| Compound | Symmetry | Method | Result |
|---|---|---|---|
| InZrN2 | P4/mmm | RPA@r²SCAN | E_form -0.68 eV per atom |
| aluminum arsenate | Cmcm | SevenNet-l3i5 (machine-learned potential) | lowest ω_opt(Γ) (< 0 if imaginary) 157.3 cm^-1 |